First-principles data

At the DFT-PBEsol level, IrBiS [Pca21] shows a softest optical mode frequency at q = 0 (negative if unstable) of 83.81 cm⁻¹. At the DFT-PBEsol level, the Ir-Pt-Al compound Ir$_{4}$PtAl$_{5}$ [#123] shows a softest optical mode frequency at q = 0 (negative if unstable) of 46.21 cm⁻¹. According to rev-vdW-DF2, C2 Ge1 Si1 [#187] (pressure: 1.5 GPa) has a softest optical mode frequency at q = 0 (negative if unstable) of 49.55 cm⁻¹, a lattice thermal conductivity at room temperature, averaged over x, y and z of 47.85 W/m-K, a κ$_{lat}$ ⊥ c at room temperature of 70.11 W/m-K, a lattice thermal conductivity κ$_{L}$ along c at room temperature of 3.333 W/m-K and a κ$_{l}$,avg (300 K, no isotope scattering) of 50.56 W/m-K. According to PET-MAD-S 1.6 (machine-learned potential), the W-Mo-Al compound W$_{4}$MoAl [#123] has a softest optical mode frequency at q = 0 (negative if unstable) of 77.56 cm⁻¹.